[GLLB-SC] Sc2CF2 [R-3m]: calculated E_gap = 2.15 eV
[LDA] CdPb2S3 [I4/mmm, No. 139] (remark: doubtful: the gap is so narrow that the bands may be crossed or inverted): calculated E_gap = 0.02 eV
[PBEsol] MgHg2SSe2 [P3m1]: E_form = -0.46 eV per atom
[PBEsol+D3(BJ)] AGSe [P-4m2, No. 115]: E_form = -0.31 eV per atom; vs expt.: AgGaSe2 (I-42d): formation enthalpy = -0.6203 eV/atom (298 K, EMF)
[optB88-vdW] C3H9ClSi [P21/m, No. 11], at a pressure of 4 GPa: calculated E_gap = 6.20 eV
[MVS] Sc2H2FBr3 [P3m1, No. 156]: calculated E_gap = 3.45 eV
[r2SCAN] Ga4NP3 [P3m1, No. 156], +1% uniaxial strain parallel to [1-100]: E(ε) − E(0) = 0.641 meV atom⁻¹, applied uniaxial stress (σ > 0 for tension) = 1.248 GPa
[PBEsol] IrMo [Pm-3m, No. 221] (remark: doubtful: two programs disagree under PBEsol): extinction coefficient k at 589 nm = 4.058, extinction coefficient k at 193 nm = 2.632
[PBEsol] ScBiAg2Se4 [Amm2, No. 38]: hole effective mass (harmonic mean over directions) = 1.174 m_e, median of the optical transition energies = 3.187 eV
[SevenNet-l3i5+D3(BJ) (machine-learned potential)] Bi2Mg3S2Cl8 [C2/m, No. 12] (remark: without LO-TO splitting): highest-frequency Γ mode without LO–TO splitting = 463 cm-1
[rSCAN] KS [Fm-3m] (remark: doubtful: it includes the strain energy of another functional's geometry): ΔE (vs. P-62m phase) = 687.2 meV atom⁻¹
[TM] Mn2La2CGe2 [C2/m, No. 12] (remark: doubtful: it includes the strain energy of another functional's geometry): E_form = -0.54 eV per atom